Computed values

At the PET-OMAD-S (machine-learned potential) level, 3C-silicon carbide shows a total energy with respect to the R3m structure of -2.13 meV per atom.